First-principles data

compound, symmetry, case, method, remark, result
AlN, P63mc, "ordered alloy with B on 1 of 8 Al sites, wurtzite structure, neutral Al7BN8 cell of symmetry P3m1, in tension along [0001], other stresses relaxed", GGA-PBEsol, not checked against measurements; earlier instabilities weren't tested; the crystal gives way abruptly, ideal strength in tension (first peak of the true stress vs. strain curve) 29.7 GPa; nominal tensile strain at the stress maximum 10 %
H⁺ fragment ion production via e⁻ + TiHCl → TiCl + H⁺ + 2e⁻ in the gas phase, -, -, CCSD(T)//ωB97X-D3(BJ), not checked against measurements, thermodynamic threshold (T = 0 K) 16.49 eV
"GaEt3 adsorbed on fluorinated bixbyite In2O3(111), with 10.1 F per nm²", -, "coverage 0.56 per nm², reacted: split into GaC4H10 (on F) and C2H5 (on O), 1 Ga-C bond opened", RPBE-D3//r2SCAN+rVV10, "not checked against measurements; electrons probably enter the slab's conduction band, so it's sensitive to the cell and method; one of several forms of this termination; other products may be lower", reactive adsorption energy relative to the gas-phase molecule (negative = exothermic) -2.30 eV
O-site H (H_O) in a low-density amorphous InGaZnO4 model (5.53 g/cm³), -, averaged over 3 sites with neighbourhood 2 In + 1 Ga, HSE, a learned potential made the glass; not checked against measurements, "reaction energy per H for filling the vacancy from H2 gas (negative = favorable), charge state 0 when empty and +1 when filled, Fermi level at the CBM 0.15 eV; reaction energy per H for filling the vacancy from H2 gas (negative = favorable), charge state +2 when empty and +1 when filled, Fermi level at the CBM -0.99 eV"
otherwise hydrogen-terminated Si(111) surface, -, "band of the antisymmetric Ge-H stretch of GeH3 bonded to Si (2 modes per cell) at the reacting site after the step GeH4(g) → GeH3* + H* (at two neighbouring top atoms (bare Si and bare Si)), cell covering 1.2 square nanometres", GGA-PBEsol, the product may have lower forms, harmonic freq. (intensity-weighted avg.) 2086 cm^-1
aluminum, Fm-3m, "isolated 0.46 nm thick (111) slab, 2-layer slab", PBEsol on rescaled r2SCAN geometries, not checked against measurements, "excess energy with respect to bulk at 0 K 0.414 eV atom⁻¹; energy relative to bulk, normalised to the nominal surface area (T = 0 K) 0.95 J m-2"
amorphous organosilicate dielectric (SiCOH) containing one -CH3 group per silicon atom (simulated as Si22C22O33H66), -, "one H2O molecule, at the migration bottleneck of one glass model, centred 1.9 Å from the nearest atom before gas insertion, tightest contact 1.97 Å from guest H to host H", rev-vdW-DF2 on r2SCAN+rVV10 geometries, not checked against measurements; the glass is a bond-switching model; a lower path may be missing, "permeation activation energy E_P (maximum along the most favorable pathway through the glass, measured from the free gas) -0.12 eV; diffusion barrier (highest point on the lowest-barrier path through the glass, relative to the lowest-energy site) 0.39 eV"
0.25 ML O(fcc)/Ir(111)-(2×2), -, "surface Ir atom (bonded to 9 Ir, and to Si of the adsorbate; 1.2 Å below the adsorbate-free surface's top heavy atom) beside reacted SiH2I2 (split into HISi (on Ir and O), OH (with O from the slab, with no bond to the surface) and I (on Ir)), surface coverage 0.98 nm⁻²", r2SCAN on r2SCAN+rVV10 geometries, other products may be lower, "ground-state Bader charge of Ir -0.60 e; Q_Bader of Ir (final state, incl. core-hole charge) -0.72 e"
CH3OH* → CH3O* + H* on Rh(111) precovered with 3.0 CH2CHCH2/nm², -, 1.01 nm² of surface per periodic cell, r2SCAN+rVV10//rev-vdW-DF2, the same calculation in rev-vdW-DF2 missed its lab check on clean surfaces' barriers; the slab's lower magnetic state isn't used, reaction barrier measured from the adsorbed reactant 0.60 eV; reverse reaction barrier with respect to separately adsorbed products 0.97 eV
surface-bound CO on the (111) facet of platinum, -, 1.29 nm² of surface per periodic cell, RPBE//rev-vdW-DF2, -, "average E_ads at 13.2 adsorbates/nm², negative for exothermic adsorption -0.62 eV; average E_ads at 14.8 adsorbates/nm², negative for exothermic adsorption -0.44 eV"
vacuum-separated HfO2 (100) slab containing 6 cation planes and constructed from the tetragonal structure (space group P42/nmc), -, "hkl relative to a 3.6 Å × 3.6 Å × 5.2 Å cell, unpassivated", r2SCAN+rVV10, "not checked against measurements; the film left that phase as it relaxed, and what it became depends on the search", mean metal–ligand bond distance ⟨d⟩ in metal layer 1 numbered from the surface and averaged over the two faces 2.101 Å; mean metal–ligand bond distance ⟨d⟩ in metal layer 2 numbered from the surface and averaged over the two faces 2.124 Å; mean metal–ligand bond distance ⟨d⟩ in metal layer 3 numbered from the surface and averaged over the two faces 2.110 Å
reaction [Ga(NH3)5(H2O)]³⁺ + NH3 ⇌ [Ga(NH3)6]³⁺ + H2O in aqueous solution, -, -, DLPNO-CCSD(T)/CBS//B3LYP-D4 plus ωB97M-V/SMD solvation with no outer waters, the same calculation in ωB97M-V/SMD missed its lab check; the method's mean absolute error on like measurements is 9.5 log units, common logarithm of the equilibrium binding constant at 25 °C 4.2
lone antimony (Sb) atom on free-standing monolayer h-BN with a six-atom vacancy (one ring) singly H-terminated at each of 6 rim atoms, -, "relaxed adsorbed position, 72 atoms per periodic cell of the sheet", HSE06+rVV10 on r2SCAN+rVV10 geometries, -, "highest occupied molecular orbital (HOMO) energy with respect to the vacuum on the atom's side of the sheet -6.10 eV; absolute LUMO level on the vacuum scale, atom side -3.10 eV"
gaseous Mo(allyl)(CO), -, name: (allyl)(carbonyl)molybdenum, binary-encounter-Bethe (BEB) theory on Hartree-Fock orbitals with an ωB97M-V threshold, not checked against measurements; Hartree-Fock's electronic state may differ from DFT's; a ground state's spin is unsure, total electron-impact ionization cross section Q_ion(50 eV) 15.6 Å²; total electron-impact ionization cross section Q_ion(70 eV) 16.4 Å²; total electron-impact ionization cross section Q_ion(100 eV) 16.0 Å²; total electron-impact ionization cross section Q_ion(200 eV) 12.8 Å²; total electron-impact ionization cross section Q_ion(500 eV) 7.55 Å²; total electron-impact ionization cross section Q_ion(1000 eV) 4.59 Å²
diamond (carbon), -, interstitial W, HSE, "a lower state may be missing; not converged with the cell's size; spin-orbit coupling matters here, and is left out; less sure for a partly filled d or f shell; the host's gap may be too narrow; this method missed its lab check", (0/+) level relative to the valence band maximum 0.88 eV; (0/+) level's depth below the conduction band minimum 4.42 eV; (-/0) level relative to the valence band maximum 4.68 eV; (-/0) level's depth below the conduction band minimum 0.62 eV
an antiparallel bilayer of HfSe2 in AbC AcB stacking, -, "under a vertical pressure of 4 GPa, sites lettered from the bottom, anions in capitals", optB86b-vdW, not checked against measurements; sensitive to the choice of valence shells, interlayer distance between facing atomic planes 2.750 Å